Calculations on an arsenic-for-sulfur substitution (AsS) (site 2 of 3) in P2S5 (C2/c) (1 in 40) with rVV10 yield a calculated energy separation between the highest filled and lowest empty states of 0.172 eV.

With DFT-HSE06, we obtain for a neutral selenium monovacancy (VSe) (site 2 of 3) in Hg3Cd4Se3Te4 (Cm) (42-atom cell) a calculated energy separation between the highest filled and lowest empty states of 0.136 eV.

Calculations on a niobium-for-bismuth substitution (NbBi) (site 1 of 3) in nevskite (BiSe) (P-3m1) (1 in 18) with r2SCAN+D3(BJ) yield a calculated energy separation between the highest filled and lowest empty states of 0.000 eV.

With DFT (LDA), we obtain for a neutral Pb-on-S antisite (site 3 of 3) in Pb8S5SeTe2 (P2/m) (32-atom cell) a calculated energy separation between the highest filled and lowest empty states of 0.000 eV.

Calculations on a scandium-for-hafnium substitution (ScHf) in Rh3HfB (Pm-3m) (1 in 7) with DFT-r2SCAN yield a calculated energy separation between the highest filled and lowest empty states of 0.000 eV.

With rVV10, we obtain for the neutral lithium interstitial (Li_i) in Pt2Sn2TiSe10 (P3m1) (45-atom cell) a calculated energy separation between the highest filled and lowest empty states of 0.000 eV.

With DFT-HSE06, we obtain for a neutral phosphorus monovacancy (VP) (site 1 of 5) in Al3In3P5Sb (Cm) (36-atom cell) a calculated energy separation between the highest filled and lowest empty states of 0.000 eV.

With optB86b-vdW, we obtain for MoNb5Ta2AsP7 (P1) (far pair) a calculated energy separation between the highest filled and lowest empty states of 0.000 eV.

Calculations on a neutral thallium-on-bromine antisite (TlBr) in CdTlAsBr6 (P312) (27-atom cell) with DD-PBE0 yield a calculated energy separation between the highest filled and lowest empty states of 2.378 eV.

Calculations on a neutral phosphorus monovacancy (VP) (site 3 of 4) in Al3In3P4As2 (P3m1) (36-atom cell) with DFT-HSE06 yield a calculated energy separation between the highest filled and lowest empty states of 0.000 eV and a maximum spin magnetic moment on a single atom of 0.068 μ_B.

Calculations on an iodine-for-sulfur substitution (IS) (3-fold site) in marrite (PbAgAsS3) (1 in 12) with DFT-HSE06 yield a calculated energy separation between the highest filled and lowest empty states of 0.000 eV.

With HSE12, we obtain for a neutral phosphorus vacancy (VP) (site 3 of 4) in P (Amm2) (24-atom cell) a calculated energy separation between the highest filled and lowest empty states of 0.785 eV, a net magnetic moment of the simulation cell (spin only) of 1 μ_B and a maximum spin magnetic moment on a single atom of 0.332 μ_B.

Calculations on a neutral tellurium monovacancy (VTe) (site 2 of 3) in Mo2W2S5Te3 (P3m1) (48-atom cell) with DFT-HSE06 yield a calculated energy separation between the highest filled and lowest empty states of 0.192 eV, a net magnetic moment of the simulation cell (spin only) of 0.000 μ_B and a maximum spin magnetic moment on a single atom of 0.000 μ_B.

Calculations on the neutral oxygen interstitial (O_i) in MoWS2Se2 (P-6m2) (36-atom cell) with rVV10 (remark: doubtful: the cells may differ in a second way, such as a distortion that only some of them made, so their differences needn't come from the stated change) yield a calculated energy separation between the highest filled and lowest empty states of 0.047 eV.

With DFT-HSE06, we obtain for a neutral nitrogen monovacancy (VN) (site 5 of 6) in Ga2B5N6As (Cm) (42-atom cell) a calculated energy separation between the highest filled and lowest empty states of 0.000 eV.

Calculations on a sulfur-for-phosphorus substitution (SP) (site 3 of 3) in B5P3AsSb (R3m) (1 in 12) with DFT-PBEsol yield a calculated energy separation between the highest filled and lowest empty states of 0.000 eV.

Calculations on a neutral Ga vacancy (site 1 of 2) in CrGa2AlO6 (R3) (40-atom cell) with DFT-HSE06 yield a calculated energy separation between the highest filled and lowest empty states of 2.157 eV, a net magnetic moment of the simulation cell (spin only) of 9 μ_B and a maximum spin magnetic moment on a single atom of 2.874 μ_B.

With BEEF-vdW, we obtain for Zn2Hg2S3Te (Pm) a calculated energy separation between the highest filled and lowest empty states of 0.000 eV.

With DFT-HSE06, we obtain for ordered NbAs0.25P0.75 (Pmm2) a calculated energy separation between the highest filled and lowest empty states of 0.000 eV.

With DFT-r2SCAN, we obtain for a germanium-for-arsenic substitution (GeAs) (site 1 of 2) in Sn2Zn2NAs3 (C2) (1 in 12) a calculated energy separation between the highest filled and lowest empty states of 0.000 eV.

With DFT-PBEsol, we obtain for a gadolinium-for-cadmium substitution (GdCd) in stannite SnCdCu2S4 (1 in 4) a calculated energy separation between the highest filled and lowest empty states of 0.000 eV.

With DFT-HSE06, we obtain for a neutral magnesium monovacancy (VMg) (site 1 of 3) in NiMg5O6 (C2/m) (36-atom cell) a calculated energy separation between the highest filled and lowest empty states of 0.000 eV, a net magnetic moment of the simulation cell (spin only) of 4 μ_B and a maximum spin magnetic moment on a single atom of 1.504 μ_B.

With DFT-HSE06, we obtain for a cobalt-for-tantalum substitution (CoTa) in LiNbO3-type TaLiO3 (1 in 8) a calculated energy separation between the highest filled and lowest empty states of 0.000 eV, a net magnetic moment of the simulation cell (spin only) of 4 μ_B and a maximum spin magnetic moment on a single atom of 2.836 μ_B.

Calculations on a ruthenium-for-gallium substitution (RuGa) in delafossite GaCuO2 (25% Ru) with LDA+U yield a calculated energy separation between the highest filled and lowest empty states of 0.000 eV.

With DFT-PBEsol, we obtain for a neutral Ga vacancy (site 1 of 4) in Ga2AlAs3 (P3m1) (36-atom cell) a calculated energy separation between the highest filled and lowest empty states of 0.000 eV.

With DFT-PBEsol, we obtain for an arsenic-for-selenium substitution (AsSe) (site 1 of 3) in Cd7Se3Te4 (R3m) (1 in 9) a calculated energy separation between the highest filled and lowest empty states of 0.000 eV.

With DFT-r2SCAN, we obtain for a neutral arsenic monovacancy (VAs) (site 2 of 5) in Al5InAs5Sb (Cm) (36-atom cell) a calculated energy separation between the highest filled and lowest empty states of 0.000 eV.

With HSE06+D3(BJ), we obtain for a neutral tin monovacancy (VSn) (next to 2 S and 4 Se) in Sn3HfS6Se2 (Pm) (24-atom cell) a calculated energy separation between the highest filled and lowest empty states of 0.000 eV.

With DFT-PBEsol, we obtain for CoHgC4N4S4 (I-4) a calculated energy separation between the highest filled and lowest empty states of 0.909 eV.

With DFT-HSE06, we obtain for a molybdenum-for-cadmium substitution (MoCd) in Cd2GeAs4 (Pnma) (1 in 8) (remark: doubtful: the run may have ended in a false, metastable or unconverged electronic or spin state) a calculated energy separation between the highest filled and lowest empty states of 0.000 eV.

With HISS+SOC, we obtain for Mg3Pb4S7 (R-3m) a calculated energy separation between the highest filled and lowest empty states of 0.174 eV.

With DFT-HSE06, we obtain for an oxygen-for-fluorine substitution (OF) (3-fold site) in Cd2KF5 (Immm) (1 in 20) a calculated energy separation between the highest filled and lowest empty states of 3.263 eV, a net magnetic moment of the simulation cell (spin only) of 1 μ_B and a maximum spin magnetic moment on a single atom of 0.891 μ_B.